compound, method, remark, segregation energy from the same defect in bulk CoSi2 (negative if bound) [eV]
diffusion of the interstitial H along the Σ5 (310)[001] symmetric tilt grain boundary in fluorite CoSi2, PBEsol, not checked against measurements, -0.76